Simulation summary

SevenNet-l3i5 (machine-learned potential) run on PtPd2TiSi4 (space group Pm) (remark: doubtful: it relaxed to a cell whose proportions differ from the given one's by over 8%) finished: formation energy from the elements = -0.6 eV/atom
LDA run on monoclinic CrMoSb₄ (space group P2/m) (remark: doubtful: it includes the strain energy of another functional's geometry) finished: formation energy from the elements = 0.2 eV/atom
MS2 run on trigonal GdN₃Y₂ (space group P3̄m1) (remark: doubtful: it includes the strain energy of another functional's geometry) finished: formation energy from the elements = -1.8 eV/atom
LDA run on MoReS4 (space group P-6m2) finished: formation energy from the elements = -0.8 eV/atom
rev-vdW-DF2 run on rhombohedral C₂GeTi₄ (space group R3m) finished: formation energy from the elements = -0.3 eV/atom
PBEsol run on rhombohedral AgClNiSb (space group R3m) finished: formation energy from the elements = -0.1 eV/atom
LDA run on tetragonal ordered CuGa₀.₅Al₀.₅Te₂ (space group I4̄) finished: formation energy from the elements = -0.2 eV/atom
r²SCAN run on filled skutterudite Fe₄LaP₁₂ (remark: doubtful: it includes the strain energy of another functional's geometry) finished: formation energy from the elements = -0.6 eV/atom
PET-OMAD-S (machine-learned potential) run on MoP (space group P-6m2) finished: formation energy from the elements = -0.8 eV/atom
PBE run on trigonal ordered ZnS₀.₅Se₀.₂₅Te₀.₂₅ (space group P3m1), P3m1-ordered, unlike-pair fraction 10% finished: formation energy from the elements = -0.6 eV/atom
PBE run on PbGeSe2 (space group P4mm) (remark: doubtful: it includes the strain energy of another functional's geometry) finished: formation energy from the elements = -0.2 eV/atom
PBE+U run on orthorhombic AgMnMoO₄ (space group Imma) finished: formation energy from the elements = -1.6 eV/atom
PBE run on trigonal BCo₃ (space group P3̄m1) finished: formation energy from the elements = 0.0 eV/atom
LDA run on cubic O₃PbTa (space group Pm3̄m) finished: formation energy from the elements = -2.4 eV/atom
revPBE run on trigonal ordered WTaS₀.₅Se₃.₅ (space group P3m1) (remark: doubtful: it includes the strain energy of another functional's geometry) finished: formation energy from the elements = -0.6 eV/atom
LAK run on orthorhombic BaCdSn₂ (space group Amm2) (remark: doubtful: it includes the strain energy of another functional's geometry) finished: formation energy from the elements = -0.2 eV/atom
PBEsol run on monoclinic Au₂S₃Sn (space group Cc) (remark: doubtful: it includes the strain energy of another functional's geometry) finished: formation energy from the elements = -0.1 eV/atom
PBEsol run on tetragonal P₂ScY (space group P4/mmm) finished: formation energy from the elements = -1.6 eV/atom
PBE run on rhombohedral ordered Au₃Ga₀.₅Al₀.₅F₆ (space group R3̄m) (remark: doubtful: it includes the strain energy of another functional's geometry) finished: formation energy from the elements = -1.2 eV/atom
rev-vdW-DF2 run on monoclinic ordered W₀.₂₅Mo₀.₇₅Se₀.₅Te₁.₅ (space group Pm) finished: formation energy from the elements = -0.3 eV/atom
MS2 run on trigonal ordered Cd₀.₂Zn₀.₈S (space group P3m1) (remark: doubtful: it includes the strain energy of another functional's geometry) finished: formation energy from the elements = -0.7 eV/atom
PBEsol run on BaMgTi2O6 (space group R3m) finished: formation energy from the elements = -3.0 eV/atom
PBE run on NbSe₄Sn, nanosheet (remark: doubtful: it includes the strain energy of another functional's geometry) finished: formation energy from the elements = -0.5 eV/atom
PBE run on baddeleyite-type HfO₂ (remark: doubtful: it includes the strain energy of another functional's geometry) finished: formation energy from the elements = -3.6 eV/atom [measured: formation enthalpy = -1144.7 kJ/mol (monoclinic, 298 K)]